Calculated properties

rhombohedral zinc indium sulfide Zn<sub>2</sub>In<sub>2</sub>S<sub>5</sub> in R3m by r2SCAN+rVV10 → E<sub>form</sub> -0.78 eV per atom
ScGa7N8 in Cm by HSE06 hybrid DFT → E<sub>form</sub> -0.68 eV per atom
TiSi2O6 in C2 by r2SCAN+rVV10 → E<sub>form</sub> -3.09 eV per atom
PrThCo4 in Pmmm by r2SCAN meta-GGA → E<sub>form</sub> -0.04 eV per atom
Sr2CeNb2N6 in I4/mmm by r2SCAN meta-GGA → E<sub>form</sub> -1.46 eV per atom
Sc36CP12S24 in Pmm2, no spin by r2SCAN meta-GGA → E<sub>form</sub> -1.95 eV per atom
Ba2P2O7 in Pnma by r2SCAN+rVV10 → E<sub>form</sub> -3.06 eV per atom
orthorhombic scandium niobium nitride Sc<sub>2</sub>NbN in Immm by r2SCAN meta-GGA → E<sub>form</sub> -0.90 eV per atom
α-LiAlO<sub>2</sub> in R-3m by HSE06 hybrid DFT → E<sub>form</sub> -2.84 eV per atom; vs lab value: LiAlO2 (phase not stated): formation enthalpy -1190 kJ/mol, or -3.083 eV/atom (298 K)
cubic intermetallic Y<sub>16</sub>Rh<sub>15</sub>Cd in Fm-3m by r2SCAN meta-GGA → E<sub>form</sub> -0.83 eV per atom
trigonal GeO<sub>2</sub> in P-31m by r2SCAN meta-GGA → E<sub>form</sub> -1.69 eV per atom; vs lab value: GeO2 (hexagonal, P3121): formation enthalpy -551 kJ/mol (298 K)
tetragonal U<sub>8</sub>NbSb<sub>8</sub>Te<sub>7</sub> in I4mm by r2SCAN+rVV10 → E<sub>form</sub> -0.67 eV per atom